Calculated properties

bare, unpassivated amorphous HfO₂, surface Hf atom (bonded to 5 O, and to Cl of the adsorbate; 1.7 Å below the adsorbate-free surface's top heavy atom) beside reacted HfCl4 (split into Cl3Hf (on Hf and O) and Cl (on Hf)), surface coverage 0.84 nm⁻²
functional: r²SCAN ΔSCF on r²SCAN+rVV10 geometries
remark: its lab check passed, but had no case like this; one small patch, and a learned potential made the glass; its calibration, in a metal, may not carry over; other products may be lower; less sure for a transition metal in a compound
core-level Hf 4f7/2 binding energy (from the vacuum level of the adsorbate-free surface, calibrated to one measured line): 22.05 eV